Q: What does r2SCAN give for YbHf$_{2}$N$_{2}$ [R-3m]?
A: The E$_{form}$ is -1.55 eV per atom.

Task: estimate the r2SCAN result for YHf$_{2}$ZrN$_{4}$ [P2$_{1}$/m].
Answer: ρ 9.96 g/cm3, energy relative to competing phases 37 meV atom⁻¹, cohesive energy (E$_{coh}$) 7.15 eV per atom and N(E$_{F}$) 0.27 per eV per atom

Task: estimate the r2SCAN+rVV10 result for CuHgTeI [Pna2$_{1}$].
Answer: ρ 7.03 g/cm3, energy relative to competing phases 35 meV atom⁻¹ and cohesive energy (E$_{coh}$) 2.39 eV per atom

Task: estimate the r2SCAN+rVV10 result for AgBeAuO$_{4}$ [Cmme].
Answer: ρ 7.51 g/cm3, energy relative to competing phases 68 meV atom⁻¹ and cohesive energy (E$_{coh}$) 4.12 eV per atom

Task: estimate the HSE06 result for MgSiAs$_{2}$ [Pna2$_{1}$] (carriers: holes).
Answer: m$_{h}$* in the lightest direction (HSE06) 0.23 mₑ, largest eigenvalue of the HSE06 hole effective mass tensor 1.10 mₑ, assured m*$_{DOS}$,h (HSE06) 0.53 mₑ, valence-band N$_{v}$*K* at the HSE06 level 1.2, assured N$_{v}$*K* for holes (HSE06) 1.2 and minimum vertical separation between the two highest valence bands near the VBM (HSE06) 0.11 eV

Q: What does r2SCAN give for Mn2Pd [Immm]?
A: The magnetic moment is 0.00 Bohr magnetons per atom.

Q: What does r2SCAN give for the (10-12) Mg$_{2}$CoNi$_{3}$ surface [P6$_{3}$/mmc]?
A: The electron work function is 3.93 eV.

Q: What does RPBE give for the (001) surface of La2Pd2Al [Immm]?
A: The non-dissociative N$_{2}$ adsorption energy with the RPBE functional is -0.37 eV.

Task: estimate the HSE06 result for Lu$_{3}$BiS$_{6}$ [Ia-3].
Answer: calculated minimum vertical gap between the valence and conduction bands 2.64 eV and calculated band gap including spin-orbit coupling 1.82 eV

Q: What does r2SCAN give for CuScHf$_{2}$N$_{4}$ [Cmmm]?
A: The ρ is 9.21 g/cm3, the energy relative to competing phases is 196 meV atom⁻¹, the cohesive energy (E$_{coh}$) is 6.42 eV per atom and the N(E$_{F}$) is 0.17 per eV per atom.

Task: estimate the a search for hops corrected in HSE06 (with a learned potential, which alone relaxed some or all structures) result for GeO2 [Ia-3d] (ion: H, by: interstitial, directions: 3).
Answer: HSE06 hydrogen interstitial migration energy for three-dimensional diffusion 0.22 eV

Q: What does RPBE give for the (01-12) surface of La8SiTe4S3 [R-3m]?
A: The E$_{ads}$(N) from RPBE is -0.95 eV.

Task: estimate the HSE06+D3 result for (NO2)8(PBrF5)(PF6)7 [Amm2].
Answer: calculated band gap 2.83 eV

Task: estimate the r2SCAN result for the (112) L10 TaIr surface.
Answer: electron work function 3.93 eV

Task: estimate the r2SCAN+rVV10 result for K$_{6}$In$_{2}$NHS$_{5}$ [P1].
Answer: E$_{form}$ -1.08 eV per atom

Q: What does r2SCAN give for the (110) surface of HfMoSi [Pnma]?
A: The electron work function is 3.94 eV.

Q: What does r2SCAN give for Sc$_{3}$FeC$_{4}$ [Immm]?
A: The elastic shear modulus is 128 GPa and the Young's modulus of elasticity is 308 GPa.

Task: estimate the r2SCAN result for LiCuIn$_{2}$S$_{4}$ [I-4].
Answer: V/N 21.9 Å3/atom

Q: What does r2SCAN give for the (101) surface of MgNi2Ge [Pnma] (no spin)?
A: The specific surface energy is 1.26 J m⁻².

Task: estimate the r2SCAN result for Si$_{5}$C$_{4}$ [P-4m2].
Answer: magnetic moment 0.00 Bohr magnetons per atom

Q: What does r2SCAN give for the (112) Hf$_{2}$Ni surface [I4/mcm] (no spin)?
A: The specific surface energy is 2.13 J m⁻².

Task: estimate the r2SCAN result for the (103) AgZn$_{2}$BSe$_{4}$ surface [I-42m].
Answer: specific surface energy 0.44 J m⁻²

Task: estimate the a learned potential, on a structure that the potential relaxed and DFT didn't result for KAg4BiF8 [I-4].
Answer: MLIP-relaxed volume (no DFT relaxation) 14.22 Å3/atom, E$_{f}$ (MLIP energy and geometry, not DFT-relaxed) -1.689 eV per atom and energy relative to competing phases from a machine-learning potential, on a geometry optimized with the potential but not with DFT 25 meV atom⁻¹

Q: What does DD-r2SCANH with spin-orbit coupling give for MgWSiO6 [P312]?
A: The calculated band gap is 4.30 eV.

Task: estimate the r2SCAN+U+rVV10 result for plumbojarosite (PbFe$_{6}$(SO$_{4}$)$_{4}$(OH)$_{12}$) (remark: the magnetic order is undecided).
Answer: maximum local magnetic moment 4.01 Bohr magnetons, saturation magnetization 0.00 T and energy of the lowest non-ferromagnetic order relative to the ferromagnetic state -78 meV per magnetic atom

Task: estimate the r2SCAN+rVV10 result for Li$_{2}$CuI$_{3}$ [Cmc2$_{1}$].
Answer: elastic shear modulus 7 GPa and Young's modulus of elasticity 20 GPa

Q: What does r2SCAN give for Mg$_{2}$NiRhAs$_{2}$ [P-4m2]?
A: The B$_{0}$ is 108 GPa.

Task: estimate the r2SCAN result for the (01-12) BiSc$_{3}$S$_{6}$ surface [R3].
Answer: specific surface energy 0.48 J m⁻²

Q: What does r2SCAN+rVV10 give for Sc$_{6}$O$_{5}$F$_{8}$ [Cm]?
A: The ρ is 2.71 g/cm3, the energy relative to competing phases is 138 meV atom⁻¹ and the cohesive energy (E$_{coh}$) is 6.49 eV per atom.

Q: What does r2SCAN give for Pd$_{3}$Al$_{4}$Ge [R3m]?
A: The E$_{form}$ is -0.63 eV per atom.

Q: What does r2SCAN give for the (001) SrCu$_{2}$Si surface [Pmmn]?
A: The specific surface energy is 0.83 J m⁻².

Task: estimate the r2SCAN+U result for CuO [P4$_{2}$/m].
Answer: calculated minimum vertical gap between the valence and conduction bands 1.41 eV